SiCN2 (Pmn2_1, #31)
functional: AM05
remark: doubtful: it includes the strain energy of another functional's geometry
excess enthalpy over a mechanical mixture of Pnnm CN and Pnnm SiN: 256.6 meV per atom